DFT results

| formula | space group | theory | result |
|---|---|---|---|
| Ca2PtB10 | Pbam | r²SCAN | 3d-projected local density of states at the Fermi level per eV per calcium atom 0.042; 5d-projected local density of states at the Fermi level per eV per platinum atom 0.063; 2p-projected local density of states at the Fermi level per eV per boron atom 0.039 |
| strontium yttrium selenide SrYSe$_2$ | #166 | r2SCAN+rVV10 | ρλ along the worst axis 25.5 ×10⁻¹⁶ Ω m² |
| BaSr3As3 | P213 | r2SCAN+rVV10 | magnitude of e²qQ/h at the As site 25.8 MHz; highest-frequency As NQR line 13.4 MHz |
| La3CoSi2 | Pnma | r²SCAN | 5d orbital population per La atom (occupied states) 2.2; La 5d-band center vs. E$_F$ (occupied states) -1.93 eV; 4f orbital population per La atom (occupied states) 0.2; La 4f-band center vs. E$_F$ (occupied states) -1.30 eV; 3d orbital population per Co atom (occupied states) 7.8; Co 3d-band center vs. E$_F$ (occupied states) -1.72 eV |
| intermetallic Mg$_3$Pt$_2$Au | #123 | r²SCAN | CIELAB lightness 87; a* 2; CIELAB yellow-blue coordinate b* 2; chroma (C*$_{ab}$) 3 |
| C$_{10}$H$_{12}$AgAsF$_6$N$_4$ | #15 | r2SCAN+rVV10 | distance to the convex hull 196 meV per atom; cohesive energy of the solid 4.59 eV/atom; density ρ 2.40 g/cm³ |
| europium gallium germanide Eu$_3$Ga$_4$Ge$_6$ | #12 | r²SCAN | 5d-projected local density of states at the Fermi level per eV per europium atom 0.13; 4f-projected local density of states at the Fermi level per eV per europium atom 0.37; 4s-projected local density of states at the Fermi level per eV per gallium atom 0.022; 4p-projected local density of states at the Fermi level per eV per gallium atom 0.060; 4s-projected local density of states at the Fermi level per eV per germanium atom 0.021; 4p-projected local density of states at the Fermi level per eV per germanium atom 0.11 |
| strontium cobalt oxide Sr$_3$CoO$_5$ | #140 | r2SCAN+U | mean atoms-in-molecules (AIM) basin volume for Sr 16.3 Å3; mean atoms-in-molecules (AIM) basin volume for Co 8.7 Å3; mean atoms-in-molecules (AIM) basin volume for O 14.9 Å3 |
| intermetallic Co$_2$HfIn | #225 | r²SCAN | R at λ = 450 nm 48 %; R at λ = 550 nm 44 %; R at λ = 633 nm 45 %; R at λ = 650 nm 45 % |
| CsKTlCl3 | P21/m | r2SCAN+rVV10 shifted to the HSE06 gap | real part of the refractive index for E ∥ b at 589 nm 1.76; refractive index nearly perpendicular to (100) at a wavelength of 589 nm 1.77; refractive index (589 nm, 4° from c) 1.80 |
| intermetallic Y$_2$PtZn | #11 | r²SCAN | bandwidth of hyperbolic dispersion 0.00 eV; ⟨ε$_2$^inter⟩ (800–2500 nm) 42 |
| Y3Pd4 | R-3 | r²SCAN | bulk modulus 100 GPa |